First-principles data

| Formula | System | Method | Remark | Mean H–Be distance (defect H to 3 Be neighbours) [angstrom] |
|---|---|---|---|---|
| alpha-BeO | H<sub>i</sub>–V<sub>O</sub> complex, C3v-symmetric defect, net charge +1 | PBEsol at r2SCAN's lattice | the H fills the vacancy | 1.775 |